Simulation summary

- SnF2 in Cc: r2SCAN+rVV10 electron effective mass me* at 7° from a 0.45 m₀, electron effective mass me* along the b direction 1.1 m₀, electron effective mass at 7° from the normal to the ab plane 1.1 m₀
- PrEr3S6 in P2_1/m: r2SCAN meta-GGA electron effective mass me* along the b direction 0.40 m₀, electron effective mass at 17° from the normal to the ab plane 0.89 m₀, electron effective mass me* at 17° from a 1.4 m₀
- Na6CuF12 in R-3: r2SCAN meta-GGA in-plane (ab) electron effective mass 4.2 m₀, effective electron mass in the c direction 3.0 m₀
- CuInHfTe3 in Cmcm: r2SCAN+rVV10 effective electron mass in the a direction 0.15 m₀, effective electron mass in the c direction 0.68 m₀, electron effective mass me* along the b direction 1.6 m₀
- NaLiBeF4 in Pnma: r2SCAN meta-GGA electron effective mass me* along the b direction 0.69 m₀, effective electron mass in the a direction 0.69 m₀, effective electron mass in the c direction 0.71 m₀
- FeH2Br5 in P21/m: r2SCAN+U+rVV10 effective electron mass in the a direction 2.9 m₀
- C9H14F6N3P in P-1: r2SCAN+rVV10 effective mass of electrons at an angle of 26° to [10−1] 1.3 m₀, effective mass of electrons at an angle of 19° to [1−11] 3.2 m₀, effective mass of electrons at an angle of 12° to [110] 4.7 m₀
- Cs2LiNd(BO3)2 in Pbcm: r2SCAN meta-GGA effective electron mass in the c direction 0.97 m₀, electron effective mass me* along the b direction 1.2 m₀, effective electron mass in the a direction 5.4 m₀
- gallium monoiodide in I4/mmm: r2SCAN+rVV10 in-plane (ab) electron effective mass 1.6 m₀, effective electron mass in the c direction 0.12 m₀
- Al2(SeO3)3·6H2O in P-62c: r2SCAN+rVV10 in-plane (ab) electron effective mass 12 m₀, effective electron mass in the c direction 6.8 m₀
- Ba4P3 in Pbam: r2SCAN+rVV10 effective electron mass in the c direction 0.55 m₀, effective electron mass in the a direction 1.0 m₀, electron effective mass me* along the b direction 1.3 m₀
- α-sodium monouranate: r2SCAN meta-GGA effective electron mass in the c direction 5.6 m₀, effective electron mass in the a direction 27 m₀
- C11H12N2O2 in P-1: r2SCAN+rVV10 effective mass of electrons at an angle of 8° to [110] 2.5 m₀, effective mass of electrons at an angle of 10° to [1−10] 7.0 m₀
- Li5NbO5 in C2/m: r2SCAN meta-GGA electron effective mass me* along the b direction 0.61 m₀, electron effective mass at 29° from the normal to the ab plane 1.6 m₀, electron effective mass me* at 29° from a 6.6 m₀
- RbRhAs2O7 in P-1: r2SCAN meta-GGA me* at 5° from b 0.62 m₀, electron effective mass at 6° from the normal to the ab plane 4.6 m₀, electron effective mass me* at 14° from a 17 m₀
- lead sesquioxide in Pmn2_1: r2SCAN meta-GGA electron effective mass me* along the b direction 0.17 m₀, effective electron mass in the a direction 0.31 m₀, effective electron mass in the c direction 0.46 m₀